We ran SevenNet-l3i5+D3(BJ) (machine-learned potential) on Ba3Ga2O6 in I4/mmm and found that its G_H is 45.35 GPa, its modulus of elasticity (Hill average) is 118.0 GPa, its stiffness matrix element C11 is 140.4 GPa, its stiffness matrix element C12 is 102.2 GPa, its stiffness matrix element C13 is 57.37 GPa and its stiffness matrix element C33 is 174.7 GPa.
When ZrV2Te4 in C2/m is calculated with PET-OMat-S (machine-learned potential) (remark: not the ground state), the G_H is 29.81 GPa, the modulus of elasticity (Hill average) is 73.57 GPa, the Hill-averaged Poisson ratio is 0.234, the polycrystalline P-wave velocity is 3.675 km/s, the transverse sound velocity v_t of the polycrystalline aggregate is 2.166 km/s and the Debye temperature (elastic) is 240.4 K.